Calculated properties

CePt3Al5 (Pnma, no. 62)
functional: DFT (r2SCAN)
total magnetic moment per atom: 0.00 μB/atom

ScMg3Pd3 (R3m)
functional: DFT (r2SCAN)
cell volume per atom: 18.1 Å3/atom

TiTa3Cr8 (P3m1)
functional: DFT (r2SCAN)
average Ti Bader charge: 1.35 e
average Ta Bader charge: 0.66 e
average Cr Bader charge: -0.42 e

Ca16Mg12Pd (Cm)
functional: DFT (r2SCAN)
nearest-neighbour Mg–Pd distance: 2.88 Å
nearest-neighbour Ca–Pd distance: 2.99 Å
nearest-neighbour Mg–Mg distance: 3.05 Å
nearest-neighbour Ca–Mg distance: 3.40 Å